Compound	Space group	System	Method	Remark	Result
rhombohedral LaIr2PdAl4(10-10)	R-3m, No. 166	4.9 Å film	HSE06 hybrid DFT	doubtful: it includes the strain energy of another functional's geometry	surface energy σ 1.5 J m-2
tetragonal ScRhPtIn(100)	I-4m2, No. 119	8.5 Å film	r2SCAN+D3(BJ)-ATM	-	WF 4.0 eV
orthorhombic CaPd3Bi	Imma, No. 74	Bi_Ca^{×} center, 30-atom cell, from the pure elements	OFR2	doubtful: it includes the strain energy of another functional's geometry	formation energy 1.4 eV
tetragonal Ca4Pd3Sb8	P-4m2, No. 115	Au_Pd center (site 2 of 3), 1 in 6	PET-OMat-S (machine-learned potential)	-	substitution energy 0.6 eV